Relaxed structures from a DFT study of Al(CH3)3 adsorbed on Mo(321) precovered with 3.0 (CH3)3CN per nm²

They can include metastable forms and reference structures, such as a clean host or a free molecule. Learned potentials proposed many of the starting structures, and made any amorphous part.

A slab (C20H45Mo99N5), relaxed in rev-vdW-DF2 with the first 45 atoms held:
169
Lattice="13.6343 0 0 -5.9991 12.2436 0 0 0 27.5" pbc="T T F"
Mo 0 0 6
Mo 2.363 1.36 6
Mo 4.727 2.721 6
Mo 7.09 4.081 6
Mo 9.453 5.442 6
Mo -1.818 6.802 6
Mo 0.545 8.162 6
Mo 2.909 9.523 6
Mo 5.272 10.883 6
Mo 9.271 0.291 6.841
Mo 11.635 1.652 6.841
Mo 0.364 3.012 6.841
Mo 2.727 4.373 6.841
Mo 5.09 5.733 6.841
Mo 7.453 7.093 6.841
Mo -3.818 8.454 6.841
Mo -1.454 9.814 6.841
Mo 0.909 11.175 6.841
Mo 4.908 0.583 7.683
Mo 7.272 1.943 7.683
Mo 9.635 3.304 7.683
Mo -1.636 4.664 7.683
Mo 0.727 6.025 7.683
Mo 3.09 7.385 7.683
Mo 5.454 8.745 7.683
Mo 7.817 10.106 7.683
Mo -3.454 11.466 7.683
Mo 0.545 0.875 8.525
Mo 2.909 2.235 8.525
Mo 5.272 3.595 8.525
Mo 7.635 4.956 8.525
Mo 9.998 6.316 8.525
Mo -1.272 7.677 8.525
Mo 1.091 9.037 8.525
Mo 3.454 10.397 8.525
Mo 5.817 11.758 8.525
Mo 9.817 1.166 9.366
Mo 12.18 2.526 9.366
Mo 0.909 3.887 9.366
Mo 3.272 5.247 9.366
Mo 5.636 6.608 9.366
Mo 7.999 7.968 9.366
Mo -3.272 9.328 9.366
Mo -0.909 10.689 9.366
Mo 1.454 12.049 9.366
Mo 3.091 0.097 10.245
Mo 5.466 1.468 10.206
Mo 7.81 2.832 10.22
Mo 10.19 4.195 10.195
Mo -1.106 5.547 10.216
Mo 1.267 6.912 10.199
Mo 3.63 8.273 10.204
Mo 6.015 9.629 10.216
Mo -5.263 11.002 10.199
Mo 4.04 11.314 11.038
Mo 12.401 0.421 11.058
Mo 1.13 1.781 11.093
Mo 3.484 3.117 11.084
Mo 5.839 4.496 11.093
Mo 8.205 5.861 11.085
Mo -3.066 7.218 11.089
Mo -0.701 8.581 11.061
Mo 1.656 9.929 11.058
Mo 8.026 0.712 11.872
Mo 10.382 2.09 11.878
Mo -0.866 3.451 11.901
Mo 1.487 4.811 11.869
Mo 3.823 6.123 11.852
Mo 6.165 7.523 11.893
Mo 8.569 8.882 11.903
Mo -2.704 10.222 11.88
Mo -0.348 11.581 11.919
Mo 8.435 3.687 12.731
Mo -0.458 6.457 12.737
Mo 4.209 9.137 12.726
Mo 6.554 10.524 12.745
Mo 3.732 0.951 12.771
Mo 1.867 7.813 12.765
Mo 6.022 2.363 12.859
Mo 10.746 5.088 12.86
Mo -4.713 11.889 12.875
Mo 2.24 10.779 13.413
Mo 12.809 1.3 13.529
Mo 1.628 2.581 13.541
Mo 6.347 5.296 13.519
Mo -2.541 8.009 13.538
Mo 4.538 12.142 13.466
Mo 3.915 4.018 13.564
Mo 8.621 6.689 13.551
Mo -0.213 9.395 13.593
Mo 6.278 0.007 14.248
Mo 8.579 1.522 14.232
Mo 10.927 2.844 14.23
Mo -0.299 4.321 14.226
Mo 2.043 5.646 14.231
Mo -4.599 9.622 14.225
Mo 4.302 7.001 14.342
Mo 6.685 8.333 14.304
Mo -2.266 10.944 14.299
N 0.886 0.909 14.596
N 5.679 3.565 14.58
N 10.392 6.324 14.593
N -0.487 10.709 15.39
H 8.052 3.299 15.636
H -0.832 6.243 15.736
N 5.34 7.954 15.738
H 3.157 0.589 15.853
H 4.967 1.376 16.029
H 7.306 1.642 16.001
C 5.92 3.32 16.029
H -1.5 4.538 16.033
C 10.633 6.103 16.046
H 7.544 11.038 15.99
C 1.002 0.681 16.06
H 9.872 4.062 16.115
H 1.262 8.731 16.101
H -3.661 11.208 16.094
C 7.322 2.74 16.257
C -1.56 5.633 16.305
C 2.354 0.051 16.387
H 12.531 0.204 16.365
H 3.87 2.724 16.418
H 8.637 5.322 16.367
H 6.49 5.397 16.43
H -2.605 8.211 16.413
H -0.406 8.203 16.418
H 3.649 9.928 16.399
H 5.315 10.521 16.416
H 1.666 2.725 16.504
H 1.917 11.214 16.539
C 7.523 11.997 16.547
C 4.889 2.336 16.573
H -0.097 2.473 16.609
C 9.678 5.048 16.591
H 4.771 5.03 16.671
H 9.335 7.728 16.675
C 0.885 2.015 16.82
C 5.789 4.634 16.805
C -3.251 7.412 16.81
C 0.398 8.863 16.773
C -0.07 10.322 16.774
C 4.589 9.91 16.969
C 5.084 8.461 17.093
H 3.101 7.562 17.171
H 7.647 2.798 17.307
C 1.083 11.214 17.258
H 6.74 0.008 17.396
H -1.289 5.675 17.372
H 7.164 9.029 17.42
H -2.125 9.941 17.436
H 2.567 0.069 17.465
H 5.05 2.148 17.647
H 7.632 11.787 17.624
H 9.804 4.924 17.679
C 4.001 7.631 17.802
H 0.692 8.545 17.787
C -1.232 10.493 17.76
H 0.968 1.851 17.906
H 5.972 4.476 17.88
H -3.05 7.29 17.887
C 6.39 8.414 17.904
H -1.492 11.555 17.863
H 4.354 6.614 18.017
H 6.764 7.381 17.973
H 4.419 10.358 17.962
H 1.466 10.854 18.227
H 3.719 8.105 18.756
H -0.939 10.118 18.753
H 6.227 8.796 18.925

A slab (C20H45Mo99N5), relaxed in rev-vdW-DF2 with the first 45 atoms held:
169
Lattice="13.6343 0 0 -5.9991 12.2436 0 0 0 27.5" pbc="T T F"
Mo 0 0 6
Mo 2.363 1.36 6
Mo 4.727 2.721 6
Mo 7.09 4.081 6
Mo 9.453 5.442 6
Mo -1.818 6.802 6
Mo 0.545 8.162 6
Mo 2.909 9.523 6
Mo 5.272 10.883 6
Mo 9.271 0.291 6.841
Mo 11.635 1.652 6.841
Mo 0.364 3.012 6.841
Mo 2.727 4.373 6.841
Mo 5.09 5.733 6.841
Mo 7.453 7.093 6.841
Mo -3.818 8.454 6.841
Mo -1.454 9.814 6.841
Mo 0.909 11.175 6.841
Mo 4.908 0.583 7.683
Mo 7.272 1.943 7.683
Mo 9.635 3.304 7.683
Mo -1.636 4.664 7.683
Mo 0.727 6.025 7.683
Mo 3.09 7.385 7.683
Mo 5.454 8.745 7.683
Mo 7.817 10.106 7.683
Mo -3.454 11.466 7.683
Mo 0.545 0.875 8.525
Mo 2.909 2.235 8.525
Mo 5.272 3.595 8.525
Mo 7.635 4.956 8.525
Mo 9.998 6.316 8.525
Mo -1.272 7.677 8.525
Mo 1.091 9.037 8.525
Mo 3.454 10.397 8.525
Mo 5.817 11.758 8.525
Mo 9.817 1.166 9.366
Mo 12.18 2.526 9.366
Mo 0.909 3.887 9.366
Mo 3.272 5.247 9.366
Mo 5.636 6.608 9.366
Mo 7.999 7.968 9.366
Mo -3.272 9.328 9.366
Mo -0.909 10.689 9.366
Mo 1.454 12.049 9.366
Mo 3.086 0.118 10.217
Mo 5.449 1.466 10.212
Mo 7.821 2.836 10.212
Mo 10.179 4.192 10.201
Mo -1.082 5.551 10.222
Mo 1.283 6.919 10.22
Mo 3.657 8.284 10.228
Mo 6.018 9.639 10.218
Mo -5.271 10.985 10.238
Mo 5.846 4.498 11.03
Mo -3.048 7.213 11.039
Mo 12.396 0.414 11.097
Mo 1.113 1.77 11.073
Mo 3.472 3.12 11.08
Mo 8.198 5.857 11.063
Mo -0.709 8.561 11.069
Mo 1.67 9.947 11.068
Mo 4.03 11.299 11.067
Mo 7.975 0.713 11.899
Mo 10.385 2.073 11.9
Mo -0.895 3.419 11.888
Mo 1.464 4.77 11.911
Mo 3.838 6.127 11.897
Mo 6.2 7.522 11.911
Mo 8.586 8.854 11.902
Mo -2.704 10.217 11.915
Mo -0.367 11.571 11.85
Mo 6.026 2.344 12.741
Mo 10.739 5.099 12.746
Mo 3.676 1.014 12.785
Mo 8.359 3.738 12.754
Mo -0.519 6.433 12.788
Mo 1.842 7.815 12.758
Mo 4.214 9.12 12.786
Mo -4.625 11.865 12.789
Mo 6.577 10.552 12.875
Mo 4.053 3.965 13.443
Mo 12.903 1.205 13.542
Mo 6.345 5.33 13.536
Mo 8.793 6.7 13.464
Mo -0.121 9.446 13.467
Mo 2.173 10.795 13.461
Mo 4.426 12.169 13.518
Mo 1.578 2.591 13.595
Mo -2.525 8.06 13.575
Mo 10.843 2.913 14.222
Mo 2.031 5.546 14.219
Mo 6.808 8.236 14.24
Mo -2.068 11.029 14.238
Mo 8.513 1.564 14.319
Mo -0.526 4.191 14.252
Mo 4.268 6.891 14.273
Mo -4.573 9.623 14.299
Mo 6.158 0.176 14.351
N 6.138 11.779 14.587
N 1.244 3.926 15.298
N 6.084 6.573 15.301
N -2.756 9.318 15.311
N 7.332 0.915 15.791
H 8.024 4.668 15.949
H 5.768 9.402 15.991
H 8.611 6.348 16.054
H -0.567 7.822 16.079
H 4.325 10.42 16.069
C 6.196 11.544 16.055
H -5.317 12.107 16.123
H 7.986 10.325 16.156
H -0.235 9.568 16.277
H 12.05 1.448 16.446
H 3.635 3.328 16.354
H 5.654 4.142 16.4
C 5.358 10.327 16.441
H 10.511 0.57 16.53
H 2.641 1.863 16.459
C 7.972 5.591 16.547
C 7.641 11.331 16.513
C 6.531 6.106 16.645
H -2.849 6.89 16.57
C 1.527 3.713 16.743
C -0.794 8.709 16.695
C -2.303 8.994 16.693
C 11.582 0.509 16.78
C 2.794 2.866 16.892
H 2.489 5.676 16.919
H 0.271 1.971 16.987
C 5.627 4.971 17.125
H 4.588 5.318 17.219
C -3.038 7.759 17.22
H 9.513 7.943 17.25
H -2.158 11.11 17.195
H 5.179 0.342 17.266
C 7.282 0.894 17.259
H -0.587 3.515 17.258
H 0.756 5.664 17.34
H 1.149 10.964 17.344
H 5.47 2.091 17.375
C 0.365 2.978 17.411
C 1.693 5.088 17.413
H 7.132 8.083 17.355
H 2.812 11.589 17.425
H 9.207 1.899 17.536
H 7.804 2.991 17.498
H 8.401 5.394 17.544
H 5.351 10.187 17.534
C -2.613 10.193 17.601
H 7.713 11.294 17.612
C 5.83 1.11 17.709
C 6.458 7.263 17.65
H 5.433 7.66 17.71
H -0.424 8.529 17.718
H -3.698 10.356 17.674
C 8.158 2.012 17.844
C 1.779 11.768 17.752
H 11.689 0.421 17.873
H 3.074 2.754 17.952
H 5.957 4.593 18.107
H -2.699 7.514 18.241
H 0.538 2.884 18.495
H 1.959 4.983 18.477
H -2.216 10.032 18.616
H 6.757 6.916 18.652
H 5.742 1.052 18.806
H 8.119 1.996 18.945
H 1.746 11.719 18.853

A slab (C20H45Mo99N5), relaxed in rev-vdW-DF2 with the first 45 atoms held:
169
Lattice="13.6343 0 0 -5.9991 12.2436 0 0 0 27.5" pbc="T T F"
Mo 0 0 6
Mo 2.363 1.36 6
Mo 4.727 2.721 6
Mo 7.09 4.081 6
Mo 9.453 5.442 6
Mo -1.818 6.802 6
Mo 0.545 8.162 6
Mo 2.909 9.523 6
Mo 5.272 10.883 6
Mo 9.271 0.291 6.841
Mo 11.635 1.652 6.841
Mo 0.364 3.012 6.841
Mo 2.727 4.373 6.841
Mo 5.09 5.733 6.841
Mo 7.453 7.093 6.841
Mo -3.818 8.454 6.841
Mo -1.454 9.814 6.841
Mo 0.909 11.175 6.841
Mo 4.908 0.583 7.683
Mo 7.272 1.943 7.683
Mo 9.635 3.304 7.683
Mo -1.636 4.664 7.683
Mo 0.727 6.025 7.683
Mo 3.09 7.385 7.683
Mo 5.454 8.745 7.683
Mo 7.817 10.106 7.683
Mo -3.454 11.466 7.683
Mo 0.545 0.875 8.525
Mo 2.909 2.235 8.525
Mo 5.272 3.595 8.525
Mo 7.635 4.956 8.525
Mo 9.998 6.316 8.525
Mo -1.272 7.677 8.525
Mo 1.091 9.037 8.525
Mo 3.454 10.397 8.525
Mo 5.817 11.758 8.525
Mo 9.817 1.166 9.366
Mo 12.18 2.526 9.366
Mo 0.909 3.887 9.366
Mo 3.272 5.247 9.366
Mo 5.636 6.608 9.366
Mo 7.999 7.968 9.366
Mo -3.272 9.328 9.366
Mo -0.909 10.689 9.366
Mo 1.454 12.049 9.366
Mo 3.099 0.096 10.209
Mo 5.455 1.476 10.201
Mo 7.83 2.829 10.228
Mo 10.196 4.196 10.21
Mo -1.086 5.553 10.228
Mo 1.291 6.913 10.211
Mo 3.628 8.265 10.223
Mo 6 9.641 10.192
Mo -5.281 10.994 10.208
Mo 1.131 1.792 11.045
Mo 3.473 3.13 11.021
Mo 12.381 0.415 11.065
Mo 5.851 4.496 11.078
Mo 8.21 5.838 11.081
Mo -3.07 7.222 11.095
Mo -0.701 8.571 11.09
Mo 1.656 9.933 11.09
Mo 4.031 11.298 11.066
Mo 8.02 0.691 11.876
Mo 10.374 2.072 11.912
Mo -0.874 3.439 11.88
Mo 1.506 4.795 11.91
Mo 3.863 6.151 11.903
Mo 6.194 7.522 11.903
Mo 8.541 8.848 11.862
Mo -2.744 10.246 11.894
Mo -0.339 11.587 11.899
Mo 3.646 1.016 12.749
Mo 5.996 2.351 12.733
Mo -0.461 6.408 12.747
Mo 4.244 9.225 12.721
Mo -4.705 11.869 12.729
Mo 8.372 3.689 12.769
Mo 6.586 10.532 12.777
Mo 10.742 5.084 12.851
Mo 1.864 7.814 12.9
Mo 12.959 1.266 13.427
Mo 1.651 2.631 13.471
Mo 4.004 3.937 13.547
Mo -2.57 8.021 13.529
Mo -0.298 9.417 13.541
Mo 2.179 10.736 13.541
Mo 6.378 5.314 13.561
Mo 8.63 6.77 13.559
Mo 4.523 12.131 13.587
Mo 6.126 0.179 14.212
Mo 10.983 2.74 14.233
Mo -0.332 4.253 14.246
Mo 4.418 6.936 14.223
Mo 6.746 8.391 14.246
Mo 8.404 1.43 14.252
Mo 1.981 5.542 14.262
Mo -4.595 9.751 14.345
Mo -2.217 11.084 14.294
N 10.374 6.28 14.571
N 1.452 9.065 14.604
N 4.9 5.059 15.108
N 10.154 1.219 15.35
H -0.921 5.99 15.71
N -3.571 10.749 15.723
H 9.54 4.082 15.947
H 3.811 9.132 15.88
H -1.679 4.327 15.983
C 10.565 6.008 16.023
H 3.236 7.408 16.035
H 0.967 6.777 16.082
C 1.64 8.856 16.067
H 5.383 2.568 16.169
H 1.167 0.816 16.285
H 6.849 3.562 16.281
C -1.677 5.415 16.281
H 8.494 5.447 16.348
H -0.324 7.977 16.321
H 5.599 11.385 16.324
C 3.09 8.468 16.378
H 1.83 11 16.435
C 4.995 4.681 16.547
C 9.498 5.031 16.516
H -2.477 8.068 16.468
H 3.868 11.045 16.523
H 2.908 1.025 16.568
H 3.115 3.572 16.556
C 0.723 7.748 16.57
H 12.484 1.506 16.742
C 5.845 3.412 16.708
H 9.426 7.736 16.672
H 0.192 10.356 16.673
C 10.388 0.887 16.784
C -3.201 7.314 16.817
C 1.263 10.14 16.823
H 6.622 6.088 16.917
C 4.701 11.639 16.912
C 1.992 0.563 16.971
H 2.945 5.303 16.979
H 7.667 10.855 16.961
C 3.587 4.409 17.096
C -3.838 11.281 17.065
H 8.242 0.717 17.183
C 11.578 1.681 17.343
H -1.392 5.431 17.344
C 5.643 5.826 17.343
H 5.016 6.73 17.32
H 11.366 2.761 17.354
H 8.924 2.327 17.527
H 3.289 8.455 17.462
C 9.123 1.246 17.581
H 9.629 4.814 17.589
C -5.12 10.658 17.637
H -1.728 11.431 17.577
H 0.825 7.612 17.66
H 8.622 9.569 17.75
H 5.944 3.146 17.773
H -3.041 7.136 17.893
H 1.459 10.04 17.903
H 1.78 0.994 17.964
H -2.474 9.874 18.036
C -2.64 10.959 17.976
H 4.877 11.358 17.964
H 3.619 4.16 18.169
H 11.787 1.372 18.381
H 5.783 5.532 18.396
H 9.238 0.97 18.642
H -5.359 11.086 18.624
H -2.815 11.345 18.993

A slab (C20H45Mo99N5), relaxed in rev-vdW-DF2 with the first 45 atoms held:
169
Lattice="13.6343 0 0 -5.9991 12.2436 0 0 0 27.5" pbc="T T F"
Mo 0 0 6
Mo 2.363 1.36 6
Mo 4.727 2.721 6
Mo 7.09 4.081 6
Mo 9.453 5.442 6
Mo -1.818 6.802 6
Mo 0.545 8.162 6
Mo 2.909 9.523 6
Mo 5.272 10.883 6
Mo 9.271 0.291 6.841
Mo 11.635 1.652 6.841
Mo 0.364 3.012 6.841
Mo 2.727 4.373 6.841
Mo 5.09 5.733 6.841
Mo 7.453 7.093 6.841
Mo -3.818 8.454 6.841
Mo -1.454 9.814 6.841
Mo 0.909 11.175 6.841
Mo 4.908 0.583 7.683
Mo 7.272 1.943 7.683
Mo 9.635 3.304 7.683
Mo -1.636 4.664 7.683
Mo 0.727 6.025 7.683
Mo 3.09 7.385 7.683
Mo 5.454 8.745 7.683
Mo 7.817 10.106 7.683
Mo -3.454 11.466 7.683
Mo 0.545 0.875 8.525
Mo 2.909 2.235 8.525
Mo 5.272 3.595 8.525
Mo 7.635 4.956 8.525
Mo 9.998 6.316 8.525
Mo -1.272 7.677 8.525
Mo 1.091 9.037 8.525
Mo 3.454 10.397 8.525
Mo 5.817 11.758 8.525
Mo 9.817 1.166 9.366
Mo 12.18 2.526 9.366
Mo 0.909 3.887 9.366
Mo 3.272 5.247 9.366
Mo 5.636 6.608 9.366
Mo 7.999 7.968 9.366
Mo -3.272 9.328 9.366
Mo -0.909 10.689 9.366
Mo 1.454 12.049 9.366
Mo 3.08 0.102 10.235
Mo 5.449 1.476 10.2
Mo 7.805 2.83 10.204
Mo 10.189 4.183 10.207
Mo -1.09 5.558 10.202
Mo 1.287 6.905 10.227
Mo 3.653 8.279 10.208
Mo 6.004 9.636 10.225
Mo -5.253 10.995 10.219
Mo 8.218 5.869 11.046
Mo -3.056 7.214 11.033
Mo 12.391 0.413 11.089
Mo 1.114 1.773 11.094
Mo 3.479 3.133 11.068
Mo 5.833 4.491 11.059
Mo -0.691 8.574 11.066
Mo 1.676 9.919 11.064
Mo 4.022 11.305 11.095
Mo 7.998 0.686 11.855
Mo 10.342 2.092 11.885
Mo -0.888 3.432 11.901
Mo 1.474 4.769 11.881
Mo 3.829 6.147 11.911
Mo 6.211 7.522 11.878
Mo 8.581 8.865 11.902
Mo -2.7 10.218 11.93
Mo -0.338 11.604 11.885
Mo 3.719 1.024 12.744
Mo 8.381 3.705 12.721
Mo 6.03 2.36 12.771
Mo 10.738 5.105 12.75
Mo -0.534 6.449 12.758
Mo 1.856 7.763 12.772
Mo 4.207 9.167 12.848
Mo 6.624 10.502 12.754
Mo -4.684 11.879 12.924
Mo 6.409 5.332 13.427
Mo 12.779 1.267 13.525
Mo 1.631 2.572 13.546
Mo 8.715 6.719 13.463
Mo -0.111 9.406 13.456
Mo 4.522 12.108 13.529
Mo 3.972 3.953 13.578
Mo -2.544 8.04 13.561
Mo 2.109 10.844 13.552
Mo 6.196 0.193 14.246
Mo -0.422 4.27 14.224
Mo 4.431 6.801 14.225
Mo 6.753 8.323 14.242
Mo -2.056 10.951 14.238
Mo 8.496 1.586 14.334
Mo 10.853 2.931 14.289
Mo 1.856 5.505 14.265
Mo -4.574 9.601 14.319
N 0.879 0.916 14.605
N 3.853 10.373 14.573
N -2.78 9.287 15.335
N 3.617 5.29 15.35
N 9.515 2.555 15.731
H 6.158 9.873 15.806
H 5.228 8.295 15.959
H 2.68 8.395 16.012
C 4.016 10.126 16.033
H 3.126 0.291 16.057
C 0.989 0.749 16.084
H -1.504 6.977 16.095
H 7.19 11.389 16.052
H 2.742 2.003 16.226
H 4.468 2.892 16.191
H -0.376 8.343 16.248
H -4.722 10.833 16.169
H 7.989 4.695 16.311
C 5.314 9.356 16.314
H 5.816 4.01 16.438
H 1.886 9.931 16.419
H 4.952 12.065 16.413
C 2.422 1 16.537
H 12.637 1.54 16.51
H 0.278 2.78 16.477
H 9.702 5.101 16.516
C -5.465 11.596 16.497
C 2.808 9.344 16.563
H 3.186 12.043 16.609
H 9.652 7.308 16.721
C -1.268 7.871 16.696
C -2.448 8.851 16.724
C 0.05 1.743 16.786
C 4.825 3.722 16.821
C 3.884 4.929 16.772
C 4.104 11.462 16.779
H 7.188 2.273 17.01
H 2.008 3.834 16.957
C 8.862 4.551 16.967
H 5.54 6.326 17.03
C 9.22 3.06 17.078
H -1.205 10.6 17.126
C -3.668 8.155 17.346
H 9.114 8.849 17.432
H 5.552 9.299 17.388
H 11.306 3.483 17.542
C 2.549 4.638 17.471
H 1.91 5.537 17.465
C 4.574 6.087 17.506
H 3.94 6.985 17.513
H 2.523 0.91 17.631
H 2.924 9.129 17.638
C -2.058 10.066 17.58
H -5.529 11.498 17.593
C 8.046 2.285 17.7
H -1.013 7.546 17.719
H -2.896 10.769 17.679
H 8.33 1.245 17.915
H 0.15 1.674 17.881
H 4.941 3.354 17.854
H 4.226 11.298 17.863
H 10.765 1.855 18.043
C 10.466 2.911 17.965
H 8.643 4.978 17.96
H -3.429 7.78 18.354
H 2.711 4.337 18.518
H 7.724 2.756 18.643
H 4.775 5.803 18.552
H -1.763 9.741 18.59
H 10.262 3.291 18.979

A slab (AlC23H54Mo99N5), relaxed in rev-vdW-DF2 with the first 45 atoms held:
182
Lattice="13.6343 0 0 -5.9991 12.2436 0 0 0 30" pbc="T T F"
Mo 0 0 6
Mo 2.363 1.36 6
Mo 4.727 2.721 6
Mo 7.09 4.081 6
Mo 9.453 5.442 6
Mo -1.818 6.802 6
Mo 0.545 8.162 6
Mo 2.909 9.523 6
Mo 5.272 10.883 6
Mo 9.271 0.291 6.841
Mo 11.635 1.652 6.841
Mo 0.364 3.012 6.841
Mo 2.727 4.373 6.841
Mo 5.09 5.733 6.841
Mo 7.453 7.093 6.841
Mo -3.818 8.454 6.841
Mo -1.454 9.814 6.841
Mo 0.909 11.175 6.841
Mo 4.908 0.583 7.683
Mo 7.272 1.943 7.683
Mo 9.635 3.304 7.683
Mo -1.636 4.664 7.683
Mo 0.727 6.025 7.683
Mo 3.09 7.385 7.683
Mo 5.454 8.745 7.683
Mo 7.817 10.106 7.683
Mo -3.454 11.466 7.683
Mo 0.545 0.875 8.525
Mo 2.909 2.235 8.525
Mo 5.272 3.595 8.525
Mo 7.635 4.956 8.525
Mo 9.998 6.316 8.525
Mo -1.272 7.677 8.525
Mo 1.091 9.037 8.525
Mo 3.454 10.397 8.525
Mo 5.817 11.758 8.525
Mo 9.817 1.166 9.366
Mo 12.18 2.526 9.366
Mo 0.909 3.887 9.366
Mo 3.272 5.247 9.366
Mo 5.636 6.608 9.366
Mo 7.999 7.968 9.366
Mo -3.272 9.328 9.366
Mo -0.909 10.689 9.366
Mo 1.454 12.049 9.366
Mo 3.077 0.12 10.214
Mo 5.439 1.47 10.21
Mo 7.822 2.831 10.211
Mo 10.201 4.207 10.221
Mo 1.281 6.916 10.201
Mo 3.631 8.273 10.211
Mo 6.002 9.644 10.184
Mo -5.275 10.999 10.212
Mo -1.091 5.546 10.252
Mo 5.855 4.502 11.045
Mo 12.378 0.432 11.089
Mo 1.113 1.79 11.071
Mo 3.472 3.132 11.055
Mo 8.235 5.849 11.057
Mo -3.05 7.23 11.089
Mo -0.694 8.576 11.06
Mo 1.661 9.941 11.079
Mo 4.024 11.303 11.059
Mo 6.219 7.497 11.846
Mo 7.982 0.702 11.887
Mo 10.347 2.052 11.887
Mo 1.474 4.788 11.918
Mo 3.856 6.153 11.861
Mo 8.529 8.845 11.86
Mo -2.743 10.232 11.913
Mo -0.39 11.565 11.868
Mo -0.906 3.405 11.979
Mo 6.013 2.325 12.733
Mo 8.367 3.706 12.737
Mo 4.274 9.103 12.711
Mo 6.584 10.488 12.734
Mo -4.688 11.856 12.749
Mo 3.653 1.002 12.784
Mo -0.477 6.423 12.759
Mo 1.852 7.804 12.823
Mo 10.706 5.099 12.885
Mo 4.067 3.984 13.424
Mo -2.55 8.102 13.445
Mo 12.916 1.252 13.535
Mo 6.348 5.374 13.453
Mo 8.673 6.774 13.501
Mo -0.27 9.472 13.534
Mo 2.149 10.721 13.473
Mo 1.646 2.641 13.557
Mo 4.46 12.059 13.588
Mo 2.101 5.52 14.216
Mo 4.419 7.008 14.184
Mo 8.459 1.534 14.297
Mo 10.753 2.741 14.251
Mo 6.095 0.188 14.356
Mo -0.513 4.297 14.371
Mo 6.819 8.526 14.397
Mo -4.528 9.727 14.415
Mo -2.188 11.081 14.388
N 1.505 9.027 14.532
N 11.191 4.602 14.975
N 1.293 3.991 15.325
Al 6.37 11.092 15.325
H 8.614 4.975 15.569
H 9.337 6.658 15.597
H 3.555 11.935 15.634
H -0.225 1.282 15.688
H 3.854 8.89 15.69
N 7.156 1.139 15.765
H 0.884 6.739 15.917
N -3.405 10.363 15.909
H 3.605 2.662 16.032
H 3.208 7.173 15.95
C 1.715 8.753 15.976
H 2.202 1.573 16.11
C 9.265 5.668 16.123
H -0.292 8.022 16.091
C 4.556 11.708 16.08
H 0.931 0.039 16.184
C 13.497 0.261 16.155
H -2.047 7.029 16.166
C 3.136 8.259 16.246
C 10.669 5.089 16.28
H 5.821 3.361 16.441
C 0.706 7.711 16.418
C 6.418 9.22 16.543
H 0.54 10.484 16.494
C 2.695 2.422 16.607
H 7.059 8.31 16.644
H 2.277 10.772 16.574
H 10.806 0.338 16.697
C 1.787 3.645 16.699
H 7.55 3.629 16.72
H 3.494 5.016 16.654
H 4.337 10.857 16.746
H 9.943 3.11 16.766
C -2.037 6.155 16.838
C 1.497 10.035 16.782
H -1.004 5.781 16.891
H 5.423 8.963 16.922
H 4.843 0.896 16.98
C 6.897 1.596 17.141
C 6.661 3.115 17.109
H 8.798 5.893 17.096
H 13.121 0.439 17.181
H -0.059 2.615 17.24
C 10.591 3.881 17.224
H 9.627 8.103 17.178
H -1.499 8.883 17.201
H -1.167 10.626 17.218
C 2.634 4.777 17.306
H 3.387 8.278 17.319
H 6.863 9.923 17.269
H 11.583 3.443 17.394
C -3.253 10.136 17.369
H 2.043 5.684 17.482
H 0.716 7.558 17.509
H 2.998 2.108 17.616
C 0.614 3.378 17.647
C 5.659 0.901 17.717
H 9.018 1.707 17.685
C -1.784 9.836 17.653
H 0.044 4.301 17.827
H -2.348 6.477 17.845
H 2.92 0.013 17.856
C -4.083 8.948 17.872
H 1.487 9.825 17.865
H 8.497 9.212 17.994
H -0.107 12.107 17.986
H 8.233 0.179 18.126
C 8.088 1.266 18.057
H 6.443 3.498 18.12
H -4.715 11.598 18.106
H 10.15 4.154 18.197
C -3.645 11.379 18.187
H 3.04 4.447 18.277
H 5.306 1.413 18.628
H 0.988 3.019 18.619
H -1.588 9.785 18.737
H -3.712 8.623 18.858
H 7.9 1.654 19.071
H -3.412 11.197 19.248
